Calculated properties

amorphous SiO2 with 4.1 OH per nm², reaction O-[C3H9Si]* + CoCp2 → O-Co(C5H5)* + [C3H9Si]C5H5 (CoCp2 = bis(cyclopentadienyl)cobalt) at a full inhibitor layer of (dimethylamino)trimethylsilane (bound by SiMe3(NMe2) + H* → SiC3H9* + C2H7N; 2.8 per nm²), 1.45 nm² cell by HSE06-D3(BJ)//r2SCAN+rVV10 (remark: not checked against measurements; from a constrained structure, not a true saddle; one patch of a glass that a learned potential made; the slab has a lower form) -> apparent activation energy relative to the separated reactants 3.31 eV, activation barrier relative to the adsorbed state 3.84 eV